Simulation summary

We ran r2SCAN on HSE06 geometries on C on O's site next to Ga on In's site in bixbyite In2O3 [Ia-3] (charge +3, spin 1/2, on the In site with 6 O at a mean 2.19 Å, about C1 symmetry, nucleus: In with 5 O at 2.08 to 2.29 Å, 6.24 Å from the atom with the most spin) (remark: probably depends on the cell's size) and found that its quadrupole coupling eQVzz/h of ¹¹⁵In is 211 MHz and its net spin on the atom (in its Voronoi cell) is 0.012 electrons.